| Crystal | Space group | Case | Functional | Remark | Result |
|---|---|---|---|---|---|
| Ba2CaS3 | No. 71 | - | DFT-PBEsol | without LO-TO splitting | highest zone-center phonon frequency 229 cm⁻¹ |
| KLi2F3 | No. 71 | - | mBEEF | - | calculated band gap 8.50 eV |
| Mg2Se3O | No. 4 | cell parameters taken from Mg2S3O | DFT-PBEsol | - | lowest optical phonon at the zone centre (negative if imaginary) 55.86 cm⁻¹ |
| BaAu3Ag2 | No. 191 | - | DFT-PBEsol | - | lowest optical phonon at the zone centre (negative if imaginary) 39.12 cm⁻¹ |
| Al2GeS | No. 122 | (110)-plane biaxial strain: -1.5%, cell clamped out of plane | DFT-HSE06 | - | mean distance to the nearest neighbour 2.395 Å; shortest distance from Ge to its first shell of neighbours 2.401 Å; longest distance from Ge to its first shell of neighbours 2.408 Å |
| ordered Sn0.5Ge0.5Se2 | No. 65 | - | DFT-PBEsol | - | lowest optical phonon at the zone centre (negative if imaginary) -77.02 cm⁻¹ |
| NaAg2AlF6 | R-3 | - | DFT-r2SCAN | - | lowest optical phonon at the zone centre (negative if imaginary) -26.21 cm⁻¹; mean electronic relative permittivity 2.460; long-wavelength refractive index (mean over directions) 1.568; birefringence (extraordinary less ordinary index) 0.001 |
| BaLaNO | R3m | - | MACE-MPA-0 (machine-learned potential) | - | lowest optical phonon at the zone centre (negative if imaginary) 54.03 cm⁻¹ |
| gallium(III) chloride | No. 2 | at 3 gigapascals | r²SCAN+D3(BJ) | doubtful | calculated smallest direct gap 4.238 eV |
| Au3Cu2Ag | No. 12 | - | HSEsol | doubtful: the cell and its end members may not have kept one structure | energy of mixing from AuCu and AuAg in the P4/mmm structure 27.83 meV/atom |
| Mg6Cu2AuBi3 | No. 71 | - | DFT-r2SCAN | - | density 6.875 g/cm³; mean distance to the nearest neighbour 2.825 Å; lattice constant a 4.150 Å; lattice constant b 8.042 Å; lattice constant c 15.88 Å; mean distance from the Mg site to its 8 nearest neighbours 3.046 Å |
| ScZr3C | No. 221 | cell parameters taken from ScZr3O | MACE-MPA-0 (machine-learned potential) | without LO-TO splitting | highest zone-center phonon frequency 430 cm⁻¹ |